Computed values

| compound | space group | system | functional | remark | isotropic ³³S hyperfine constant [MHz] | b(³³S) [A∥ = a + 2b] [MHz] |
|---|---|---|---|---|---|---|
| zinc-blende GaP | F-43m | S on P's site next to S on P's site, charge +1, spin 1/2, about C2v symmetry, nucleus: S with 4 Ga at 2.38 to 2.53 Å, part of the defect, 2.53 Å from the atom with the most spin, mean of 2 alike | DFT-HSE06 | this charge is never the stable one; the isotropic part lacks core polarization | 120 | 6.26 |
| aluminum nitride AlN | - | S-Ge pair (SN–GeAl), charge -1, spin 1/2, about Cs symmetry, nucleus: S with 3 Al at 2.18 to 2.20 Å and 1 Ge at 2.52 Å, part of the defect, 2.52 Å from the atom with the most spin | r²SCAN on HSE06 geometries | the isotropic part lacks core polarization | 89.2 | 5.85 |
| diamond cubic Si | Fd-3m | Pt on Si's site next to S on Si's site, charge 0, spin 1, about C3v symmetry, nucleus: S with 3 Si at 2.32 Å and 1 Pt at 2.42 Å, part of the defect, 2.42 Å from the atom with the most spin | DD-PBE0 on HSE06 geometries | the ground state is unsure; sensitive to the k-mesh; rough, as it's sensitive to the k-mesh; the isotropic part lacks core polarization | -3.92 | -0.55 |